Task: estimate the PBE+D3(BJ) result for GaAl2N3 in P63mc (remark: doubtful: it includes the strain energy of another functional's geometry).
Answer: heat of formation -1.30 eV/atom

Task: estimate the PBEsol result for Cu3In2GaO6 in C2/m.
Answer: heat of formation -1.23 eV/atom